hexagonal La2O3 in P-3m1, interstitial Ni by r2SCAN, against HSE06's band edges => donor ionization energy ΔE_D from the conduction band edge 1.96 eV, acceptor ionisation energy (E_A − E_V) 4.49 eV, deepest defect transition level, from the nearer of the VBM and CBM 2.54 eV
Mg1 O1 in Fm-3m, N substituting for O (NO) by r2SCAN, against HSE06's band edges => donor ionization energy ΔE_D from the conduction band edge 5.30 eV, acceptor ionisation energy (E_A − E_V) 2.63 eV, deepest defect transition level, from the nearer of the VBM and CBM 2.63 eV
c-In2O3, Zn at an interstitial site (Zn_{i}) by a hydrogen-like model (on r2SCAN's band mass) (remark: a hydrogen-like estimate) => donor ionization energy ΔE_D from the conduction band edge 0.03 eV, deepest defect transition level, from the nearer of the VBM and CBM 0.10 eV
Y3BiO6 in R-3, interstitial Na by r2SCAN, against HSE06's band edges => donor ionization energy ΔE_D from the conduction band edge 1.87 eV, deepest defect transition level, from the nearer of the VBM and CBM 1.87 eV, acceptor ionisation energy (E_A − E_V) 1.97 eV